First-principles data

compound; system; method; remark; result
RhHCl₂* + H* -> RhCl₂* + H₂* on Al/Rh-terminated RhAl (110); -; RPBE//rev-vdW-DF2; this method puts whole depositions too far uphill; reaction energy for separately adsorbed reactants and products 0.04 eV
H-passivated Si₀.₅Ge₀.₅(001)-(2×1) strained to the Si lattice constant (−2.0%); reaction H* + H* → H2(g) (recombinative desorption) at the two atoms of one dimer (Si-H and Si-H), 2.36 nm² simulation cell; r2SCAN+rVV10; "not checked against measurements; one random arrangement of the alloy"; "net reaction energy to the desorbed, separated products 2.17 eV; reaction energy to the adsorbed products, before desorption 2.12 eV; desorption energy of the gaseous product 0.05 eV"